monoclinic AsN9 [P21/c] | r²SCAN+rVV10 | energy of formation: 0.63 eV per atom
tetragonal nickel iridium indium carbide (Ni4Ir2In2C) [P4/mmm] | r2SCAN meta-GGA | energy of formation: -0.08 eV per atom
Cu2GaAlSe2S2 [C2] | r2SCAN meta-GGA | energy of formation: -0.75 eV per atom
triclinic calcium zirconium titanium oxide (CaZrTi2O7) [P-1] | r2SCAN meta-GGA | energy of formation: -3.51 eV per atom [experiment: CaZrTi2O7 (zirconolite, C2/c): formation enthalpy = -3713.8 kJ/mol, or -3.4992 eV/atom (298.15 K, oxide melt solution calorimetry)]
tetragonal iron gallium germanide (Fe14GaGe) [P4/mmm] | r2SCAN meta-GGA | energy of formation: 0.00 eV per atom
monoclinic CdAg4Ge2S7 [Cc], no spin | r²SCAN+rVV10 | energy of formation: -0.37 eV per atom
monoclinic copper indium telluride (Cu2InTe3) [Cc] | r²SCAN+rVV10 | energy of formation: -0.24 eV per atom
In2VO5 [Pna21] | r²SCAN+U | energy of formation: -2.14 eV per atom
rhombohedral potassium scandium oxide (KScO2) [R-3m] | r2SCAN meta-GGA | energy of formation: -3.02 eV per atom
AsS [Pbcn] | r²SCAN+rVV10 | energy of formation: -0.14 eV per atom [experiment: AsS (realgar (β)): formation enthalpy = -33.6 kJ/mol (298 K)]
monoclinic Ga2Si2O7 [C2/m] | r2SCAN meta-GGA | energy of formation: -2.53 eV per atom
tetragonal SmPd2Ga2 intermetallic [I4/mmm] | r2SCAN meta-GGA | energy of formation: -0.83 eV per atom